Calculations on the aqueous [Cd(C2H3N3)2(H2O)4]²⁺ ion (octahedral, singlet, ligand bound by 2 ring N, protonated at ring N ×2; ligand, in any protonation state: 1,2,4-triazole) with ωB97M-V/SMD//B3LYP-D4 with no outer waters yield a lowest Wiberg bond order from Cd to the ligand's ring N of 0.15, a highest Wiberg bond order from Cd to the ligand's ring N of 0.16, a minimum Cd–water Wiberg bond order of 0.09 and a maximum Cd–OH₂ Wiberg bond index of 0.10.